DFT results

1. bare Mo(110) slab, C atom (in C10H24MoN3; bonded to 3 H and C; one of 6 alike) of reacted Mo(NtBu)2(NMe2)2 (split into C10H24MoN3 (on Mo) and C2H6N (on Mo)), adsorbed at an areal density of 0.65/nm²: r2SCAN ΔSCF on r2SCAN+rVV10 geometries (remark: not checked against measurements; other products may be lower) core-level C 1s binding-energy shift (relative to C bonded to 3 H and C in gaseous Mo(NtBu)2(NMe2)2, after adding the adsorbate-free surface's work function) -0.41 eV, initial-state part of the C 1s shift (relative to C bonded to 3 H and C in gaseous Mo(NtBu)2(NMe2)2, after adding the adsorbate-free surface's work function) 1.82 eV, final-state (screening) part of the C 1s shift (relative to C bonded to 3 H and C in gaseous Mo(NtBu)2(NMe2)2, after adding the adsorbate-free surface's work function) -2.23 eV
2. SiO2(101) (α-cristobalite, single SiOH: 4.9 nm⁻²), C atom (bonded to 3 H and C; one of 3 alike) of intact adsorbed Y(MeCp)3, adsorbed at an areal density of 0.61/nm²: PBEsol ΔSCF on r2SCAN+rVV10 geometries (remark: not checked against measurements) core-level C 1s binding-energy shift (relative to C bonded to 3 H and C in gaseous Y(MeCp)3) -0.46 eV
3. hydroxylated α-Al2O3(0001) termination with 15.3 μ-OH/nm², C atom (in C10H24MoN3; bonded to 3 H and N; one of 2 alike) of the adsorbed product of the step O-H* + Mo(NtBu)2(NMe2)2 → O-Mo(NtBu)2(NMe2)* + HNMe2, adsorbed at an areal density of 0.73/nm²: r2SCAN ΔSCF on r2SCAN+rVV10 geometries (remark: not checked against measurements; the product may have lower forms) core-level C 1s binding-energy shift (relative to C bonded to 3 H and N in gaseous Mo(NtBu)2(NMe2)2) -0.47 eV, initial-state part of the C 1s shift (relative to C bonded to 3 H and N in gaseous Mo(NtBu)2(NMe2)2) 0.27 eV, final-state (screening) part of the C 1s shift (relative to C bonded to 3 H and N in gaseous Mo(NtBu)2(NMe2)2) -0.74 eV
4. bare NiSi (010) substrate (Pnma axes, b < a, c), C atom (in C10H10Ru; bonded to H and 2 C, and to Si of the surface) of reacted RuCp2 (rearranged), adsorbed at an areal density of 0.89/nm²: r2SCAN ΔSCF on r2SCAN+rVV10 geometries (remark: not checked against measurements; the thin slab distorts; the surface is metastable, as it has a lower form; other products may be lower) vacuum-referenced C 1s binding-energy shift (work function of the adsorbate-free surface added) vs. C bonded to H, 2 C and Ru in gas-phase bis(cyclopentadienyl)ruthenium -0.90 eV, initial-state part of the C 1s shift (relative to C bonded to H, 2 C and Ru in gaseous RuCp2, after adding the adsorbate-free surface's work function) 1.16 eV, final-state (screening) part of the C 1s shift (relative to C bonded to H, 2 C and Ru in gaseous RuCp2, after adding the adsorbate-free surface's work function) -2.06 eV
5. p(2×2) asymmetric-dimer reconstruction of clean Si(100), C atom (bonded to 2 O and C, and to Si of the surface) of intact adsorbed CF3COOH, adsorbed at an areal density of 0.85/nm²: r2SCAN ΔSCF on r2SCAN+rVV10 geometries (remark: not checked against measurements; at best metastable, as a reacted form is lower) C 1s XPS chemical shift referenced to the C atom bonded to C and 2 O in the free CF3COOH molecule -4.13 eV, C 1s BE shift due to initial-state effects (ref. C bound to 2 O and C in CF3COOH vapour) -0.85 eV, final-state contribution to the C 1s core-level shift relative to C bonded to 2 O and C in gas-phase CF3COOH -3.28 eV
6. Ru(0001), with a quarter layer of O in hcp hollows (2×2), C atom (bonded to H and 2 C, and to Ru of the surface; C-C 1.42 to 1.51 Å, C-surface Ru 2.17 Å) of intact adsorbed thiophene, coverage 0.99 per nm²: RPBE ΔSCF on r2SCAN+rVV10 geometries (remark: not checked against measurements; partly dissociated, with a bond stretched by over 18%; a bond of the surface opens) core-level C 1s binding-energy shift (relative to C bonded to H and 2 C in gaseous thiophene, after adding the adsorbate-free surface's work function) -1.45 eV
7. OH-terminated m-HfO2(-111) (terminal OH: 2.3 nm⁻², bridging OH: 2.3 nm⁻²), C atom (bonded to 2 H, C and S) of intact adsorbed BuSH, adsorbed at an areal density of 0.76/nm²: r2SCAN ΔSCF on r2SCAN+rVV10 geometries (remark: not checked against measurements) core-level C 1s binding-energy shift (relative to C bonded to 2 H, C and S in gaseous BuSH) -0.77 eV, initial-state part of the C 1s shift (relative to C bonded to 2 H, C and S in gaseous BuSH) 0.49 eV, final-state (screening) part of the C 1s shift (relative to C bonded to 2 H, C and S in gaseous BuSH) -1.26 eV